NbV2Mn3Al6 (Imm2) by SCAN+rVV10 (remark: doubtful) -> directionally averaged hole effective mass (harmonic mean) 0.582 m0
ordered Mg0.25Zn0.75Se (P3m1, trigonal) by BLYP -> directionally averaged hole effective mass (harmonic mean) 0.277 m0
MgCdZnTe3 (R3m) by AM05 -> directionally averaged hole effective mass (harmonic mean) 0.247 m0
Ba2AgP (R-3m, rhombohedral) by GGA-PBEsol -> directionally averaged hole effective mass (harmonic mean) 0.970 m0, isotropic shear modulus μ (Hill approximation) 12.48 GPa, Hill-averaged Young's modulus 31.96 GPa, single-crystal elastic constant C11 44.20 GPa, single-crystal elastic constant C12 14.50 GPa
β-SrCN2 (R-3m, rhombohedral) by DFT-LDA -> directionally averaged hole effective mass (harmonic mean) 0.862 m0
BaPdO3 (P6_3mc, hexagonal) by PBEsol+U (remark: doubtful) -> directionally averaged hole effective mass (harmonic mean) 3.155 m0
Na2Cu2ZrO4 (C2/m, monoclinic) by HSE (remark: doubtful) -> directionally averaged hole effective mass (harmonic mean) 1.875 m0
Na2ScInBr6 (R3) by r²SCAN -> directionally averaged hole effective mass (harmonic mean) 2.622 m0